DFT results

At the PET-MAD-S 1.6 (machine-learned potential) level, MgSc2Sn2 [P4/mbm] shows an elastic tensor component C44 of 46.81 GPa, a Poisson's ratio (Hill) of 0.248, a polycrystalline longitudinal sound velocity of 4.935 km s⁻¹, a speed of sound (shear waves, polycrystal) of 2.855 km s⁻¹ and a Debye temperature from elastic wave velocities of 330.0 K.

At the MACE-MPA-0 (machine-learned potential) level, HfOZr [P3m1] shows an elastic tensor component C44 of 77.68 GPa, a Poisson's ratio (Hill) of 0.323, a polycrystalline longitudinal sound velocity of 5.214 km s⁻¹, a speed of sound (shear waves, polycrystal) of 2.667 km s⁻¹ and a Debye temperature from elastic wave velocities of 354.6 K.

According to PET-MAD-S 1.6 (machine-learned potential), FrHgLiSe2 [I-4m2] has an elastic tensor component C44 of 14.91 GPa, a Poisson's ratio (Hill) of 0.247, a polycrystalline longitudinal sound velocity of 2.633 km s⁻¹, a speed of sound (shear waves, polycrystal) of 1.525 km s⁻¹ and a Debye temperature from elastic wave velocities of 161.7 K.

According to EAM (force field), Pd4Ti [I4/m] has an elastic tensor component C44 of 55.27 GPa, a Poisson's ratio (Hill) of 0.391, a polycrystalline longitudinal sound velocity of 4.426 km s⁻¹, a speed of sound (shear waves, polycrystal) of 1.875 km s⁻¹ and a Debye temperature from elastic wave velocities of 253.0 K.

At the HSE06 level, AgAlSiSe4 [I-4] shows an elastic tensor component C44 of 28.23 GPa, a Poisson's ratio (Hill) of 0.262, a polycrystalline longitudinal sound velocity of 3.659 km s⁻¹, a speed of sound (shear waves, polycrystal) of 2.078 km s⁻¹ and a Debye temperature from elastic wave velocities of 235.7 K.

At the PET-MAD-S 1.6+D3(BJ) (machine-learned potential) level, In2N4ScY [P4mm] shows an elastic tensor component C44 of 126.2 GPa, a Poisson's ratio (Hill) of 0.228, a polycrystalline longitudinal sound velocity of 6.886 km s⁻¹, a speed of sound (shear waves, polycrystal) of 4.087 km s⁻¹ and a Debye temperature from elastic wave velocities of 577.6 K.

According to PET-MAD-S 1.6 (machine-learned potential), InSbSn [P63mc] has an elastic tensor component C44 of 25.86 GPa, a Poisson's ratio (Hill) of 0.261, a polycrystalline longitudinal sound velocity of 2.837 km s⁻¹, a speed of sound (shear waves, polycrystal) of 1.613 km s⁻¹ and a Debye temperature from elastic wave velocities of 171.0 K.

At the PET-OMat-S (machine-learned potential) level, Ni4Pd4Pt [I4/mmm] shows an elastic tensor component C44 of 96.11 GPa, a Poisson's ratio (Hill) of 0.345, a polycrystalline longitudinal sound velocity of 4.767 km s⁻¹, a speed of sound (shear waves, polycrystal) of 2.320 km s⁻¹ and a Debye temperature from elastic wave velocities of 326.0 K.

At the MACE-MPA-0 (machine-learned potential) level, Ag2CoCu [P3m1] shows an elastic tensor component C44 of 25.93 GPa and a Poisson's ratio (Hill) of 0.354.

At the rev-vdW-DF2 level, GeBiTe3 [P-31m] shows an elastic tensor component C44 of 10.93 GPa, a maximum zone-centre vibrational frequency of the computational cell of 277.2 cm⁻¹ and a Poisson's ratio (Hill) of 0.260.

According to SevenNet-0 (machine-learned potential), CrZn8 [I4/mmm] has an elastic tensor component C44 of 0.65 GPa, a maximum zone-centre vibrational frequency of the computational cell of 154.3 cm⁻¹ and a Poisson's ratio (Hill) of 0.480.

According to MACE-MPA-0 (machine-learned potential), Co4Ga5Mn [P4/mmm] has an elastic tensor component C44 of 96.11 GPa, a Poisson's ratio (Hill) of 0.298, a polycrystalline longitudinal sound velocity of 5.216 km s⁻¹, a speed of sound (shear waves, polycrystal) of 2.796 km s⁻¹ and a Debye temperature from elastic wave velocities of 402.5 K.